At the BEEF-vdW level, the Lu-Sc-Ni-Ga compound LuScNiGa [I4/mmm, #139] shows a computed VBM–CBM gap of 0.00 eV.

According to WC, a (110) slab of V-Mo compound VMo [Pm-3m, #221] (film thickness 12.9 Å) has a computed VBM–CBM gap of 0.00 eV.

According to HSE06 hybrid DFT, a Zr3Mn3Ge2Si(10-10) slab [P-62m, #189] (film thickness 17.0 Å) has a DOS near E_F (about ±0.2 eV) of 0.262 states/eV per atom, a spin polarization around the Fermi energy of -8.06 % and a largest single-site spin moment (m_max) of 3.806 μ_B.

According to MACE-MPA-0 (machine-learned potential), La7YO12 [Pm] has a ΔE_f of -3.51 eV per atom.

At the HISS+SOC level, an In4GaP4Sb(010) slab [Imm2, #44] (film thickness 6.3 Å) shows an ionization potential (IP) of 5.01 eV.

According to r2SCAN meta-GGA, FePSe [P2_1/c, #14] has an atomic volume of 14.4 Å³/atom.

According to PBEsol+SOC, a (001) slab of francium vanadium telluride (FrVTe2) [C2/c, #15] (film thickness 5.6 Å) has an ionization potential (IP) of 4.36 eV.

At the SOGGA level, a (010) slab of Sr-La-Ag compound SrLa5Ag6 [Cmmm, #65] (film thickness 8.0 Å) (remark: doubtful: it includes the strain energy of another functional's geometry) shows a γ_surf of 0.94 J m⁻².

According to HSE06+D3(BJ), S_Te^0 in VSnS3Te [P3m1, #156] (supercell size: 24 atoms, reference: pure elements) (remark: doubtful: it includes the strain energy of another functional's geometry) has a formation energy E_f of -0.32 eV.

According to DFT (PBEsol), the (101) surface of RuNi2Al3 [P4/mmm] (11.2 Å film) has a workfunction of 4.50 eV.

At the HSE06 hybrid DFT level, v_Al^0 (4-fold site) in barium gold aluminum silicide (Ba2Au2Al6Si3) [I4mm, #107] (supercell size: 26 atoms, reference: pure elements) (remark: doubtful: it includes the strain energy of another functional's geometry) shows a formation energy E_f of 0.43 eV.

At the DFT (PBEsol) level, v_Al^0 (site 2 of 3) in gallium aluminum arsenide (GaAlAs2) [P3m1, #156] (36 atoms per supercell) (remark: doubtful) shows a computed widest band gap in the vicinity of the Fermi level of 0.360 eV.